Pb2TiSnO6 in Pmm2, at 6 GPa
functional: SCAN
theoretical smallest direct gap: 2.970 eV

hafnium diselenide, two-dimensional structure
functional: HSE03
theoretical smallest direct gap: 2.104 eV